Formula  Symmetry  Method  Remark  E_f [eV atom⁻¹]  experiment
B1 Ta1  Cmcm, #63  PBE  doubtful: it includes the strain energy of another functional's geometry  -0.84  -
Al3 Lu1  P6₃/mmc, #194  BLYP  doubtful: it includes the strain energy of another functional's geometry  -0.38  -
S1 Se1 V1  P3m1, #156  LDA  doubtful: it includes the strain energy of another functional's geometry  -0.94  -
vacancy-ordered double perovskite Rb2PtCl6  Fm-3m  r2SCAN  doubtful: it includes the strain energy of another functional's geometry  -1.48  formation enthalpy -1245.6 kJ/mol (298 K)
half-Heusler MgNiBi  -  r2SCAN  doubtful: it includes the strain energy of another functional's geometry  -0.20  -
Al3 Au1 La1  I4mm, #107  PBEsol  -  -0.67  -
Co1 Cu1 In1 Sb1  Pmn2₁, #31  r2SCAN  -  0.05  -
Al1 Ga3 O12 Zn6  Pm, #6  LDA  -  -1.95  -
rocksalt SrS  -  LDA  -  -2.32  formation enthalpy -108.1 kcal/mol (NaCl type)
ordered Hf₀.₂Ti₀.₈N  R3̄m, #166  PET-OMAD-S (machine-learned potential)  -  -1.94  -
O4 Ti1 V1  I4̄m2, #119  r2SCAN  doubtful: it includes the strain energy of another functional's geometry  -2.92  -
Ba3 Nb2 O12 Sc2 Sr1  P4mm, #99  PBE  -  -3.07  -